DFT results

r2SCAN meta-GGA run on LuMnCo intermetallic in Imma finished: formation enthalpy = -0.15 eV atom⁻¹
r2SCAN+rVV10 run on MgTiTe in I4/mmm finished: total magnetic moment per atom = 0.00 μ_B/atom
r2SCAN+U run on Ba2NiPdO5 (barium nickel palladium oxide) in Cmmm finished: mean atomic volume = 14.3 Å^3/atom
r2SCAN+rVV10 run on NdAlBi2 intermetallic in I4122 finished: formation enthalpy = -0.57 eV atom⁻¹